First-principles data

Within rev-vdW-DF2, NiAsSe<sub>3</sub> in C2/m, no. 12 (-1.2% biaxial strain in the (001) plane) is found to have a longest distance from As to its first shell of neighbours of 2.649 Å and a strain normal to the (001) plane of 2.269 %.
In<sub>5</sub>P<sub>3</sub>As<sub>2</sub> in Cm, no. 8 (-1% uniaxial strain along [001]) was studied in r2SCAN, where its longest distance from As to its first shell of neighbours equals 2.631 Å and its mean transverse strain equals 0.231 %.
Within PBEsol, NbMo<sub>3</sub>As<sub>4</sub> in Pm, no. 6 (+1% biaxial strain in the (001) plane) is found to have a longest distance from As to its first shell of neighbours of 3.026 Å and a strain normal to the (001) plane of -0.976 %.
Within PBEsol, In<sub>3</sub>Ga<sub>2</sub>As<sub>2</sub>Sb<sub>3</sub> in Cm, no. 8 (+1.5% uniaxial strain along [100]) is found to have a longest distance from As to its first shell of neighbours of 2.667 Å and a mean transverse strain of -0.347 %.
Within PBEsol, Al<sub>5</sub>P<sub>4</sub>As in Imm2, no. 44 (-2% uniaxial strain along [100]) is found to have a longest distance from As to its first shell of neighbours of 2.447 Å and a mean transverse strain of 0.520 %.
Within PBE, CuGaAsBr in I212121 is found to have a longest distance from As to its first shell of neighbours of 2.423 Å.
Within PBEsol, Nb<sub>4</sub>AsP<sub>3</sub> in C2, no. 5 (+1.6% biaxial strain in the (001) plane) is found to have a longest distance from As to its first shell of neighbours of 2.603 Å and a strain normal to the (001) plane of -0.647 %.
Within PBEsol, In<sub>4</sub>Al<sub>2</sub>N<sub>3</sub>As<sub>3</sub> in Pmm2, no. 25 (-2% biaxial strain in the (001) plane) is found to have a longest distance from As to its first shell of neighbours of 2.606 Å and a strain normal to the (001) plane of 2.945 %.
Within PBE, Bi3AsO7 in P-1 (+0.5% biaxial strain in the (001) plane) is found to have a longest distance from As to its first shell of neighbours of 1.986 Å and a strain normal to the (001) plane of -0.301 %.
Within PBE, InAlAsSb in Pmm2 (+3% biaxial strain in the (100) plane) is found to have a longest distance from As to its first shell of neighbours of 2.738 Å and a strain normal to the (100) plane of -1.709 %.
Within PBE, InAlPAs in Pmm2 (-3% biaxial strain in the (001) plane) is found to have a longest distance from As to its first shell of neighbours of 2.610 Å and a strain normal to the (001) plane of 3.012 %.
CuAsF<sub>4</sub> in Cmmm, no. 65 (at 3 GPa) was studied in PBEsol, where its longest distance from As to its first shell of neighbours equals 2.146 Å and its change in volume equals -3.742 %.